{"formula": "D022 Al3Nb", "case": "under biaxial strain of -2.4% in the (110) plane", "xc": "HSE06", "lowest zone-center optical phonon frequency (negative if imaginary) [1/cm]": 190.2}
{"formula": "InPt2Mg", "sg": "I4/mmm, #139", "xc": "MACE-MPA-0 (machine-learned potential)", "lowest zone-center optical phonon frequency (negative if imaginary) [1/cm]": 71.00}
{"formula": "Au2GaBS4", "sg": "I-4", "xc": "PET-OMat-S (machine-learned potential)", "lowest zone-center optical phonon frequency (negative if imaginary) [1/cm]": -27.95}
{"formula": "Sb2S2Se", "sg": "R-3m, #166", "xc": "HSE06+D3", "lowest zone-center optical phonon frequency (negative if imaginary) [1/cm]": 54.01}
{"formula": "TlHF2", "sg": "R-3m", "case": "+1% uniaxial strain along [0001]", "xc": "PBEsol", "lowest zone-center optical phonon frequency (negative if imaginary) [1/cm]": 75.16, "mean high-frequency relative permittivity": 2.468, "long-wavelength refractive index n∞ averaged over polarisation directions": 1.571, "Δn (ne − no)": -0.032}
{"formula": "MoHf3Si2", "sg": "Cmmm, #65", "xc": "r2SCAN", "lowest zone-center optical phonon frequency (negative if imaginary) [1/cm]": 99.84}
{"formula": "RhReZr2", "sg": "P4/mmm, #123", "case": "using the Zr2FeRh cell parameters", "xc": "MACE-MPA-0 (machine-learned potential)", "lowest zone-center optical phonon frequency (negative if imaginary) [1/cm]": 121.8}
{"formula": "Nb5Ta2", "sg": "R-3m, #166", "xc": "r2SCAN", "lowest zone-center optical phonon frequency (negative if imaginary) [1/cm]": 83.60}
{"formula": "Al2In3Hf3", "sg": "P-62m, #189", "xc": "HSE06", "lowest zone-center optical phonon frequency (negative if imaginary) [1/cm]": 77.01}
{"formula": "Pb2TeSe6", "sg": "C2/m, #12", "xc": "LDA", "lowest zone-center optical phonon frequency (negative if imaginary) [1/cm]": -103.9}
{"formula": "Ti3Pt2NiGa3", "sg": "P-62m", "xc": "PET-OMat-S (machine-learned potential)", "lowest zone-center optical phonon frequency (negative if imaginary) [1/cm]": 87.50}
{"formula": "ordered Zn0.5Cd0.25Hg0.25S0.75Se0.25", "sg": "Pm, #6", "case": "+2.4% biaxial strain parallel to (001), zero out-of-plane strain", "xc": "Stillinger-Weber (force field)", "lowest zone-center optical phonon frequency (negative if imaginary) [1/cm]": 66.07}
{"formula": "Na2RbSbO4", "sg": "I-42m, #121", "xc": "r2SCAN", "lowest zone-center optical phonon frequency (negative if imaginary) [1/cm]": 102.0, "mean high-frequency relative permittivity": 2.703, "long-wavelength refractive index n∞ averaged over polarisation directions": 1.644, "Δn (ne − no)": 0.016}
{"formula": "ordered In0.5Ga0.25Al0.25Sb", "sg": "I-42m, #121", "xc": "PET-MAD-S 1.6 (machine-learned potential)", "lowest zone-center optical phonon frequency (negative if imaginary) [1/cm]": 49.51, "κl,avg (300 K) [W m-1 K-1]": 13.20, "phonon thermal conductivity perpendicular to the c-axis at 300 K [W m-1 K-1]": 13.97, "lattice thermal conductivity κL along c at 300 K [W m-1 K-1]": 11.66, "lattice thermal conductivity (κxx + κyy + κzz)/3 at 300 K with one isotope per element [W m-1 K-1]": 13.28}
{"formula": "half-Heusler TiRhSb", "sg": "F-43m", "xc": "PET-OMat-S (machine-learned potential)", "lowest zone-center optical phonon frequency (negative if imaginary) [1/cm]": 198.4, "κl,avg (300 K) [W m-1 K-1]": 19.75, "lattice thermal conductivity (κxx + κyy + κzz)/3 at 300 K with one isotope per element [W m-1 K-1]": 20.04}
{"formula": "Ga4BAs5", "sg": "I-4m2, #119", "case": "uniaxial strain ε = -2% along [100]", "xc": "GFN1-xTB (tight binding)", "lowest zone-center optical phonon frequency (negative if imaginary) [1/cm]": 40.33}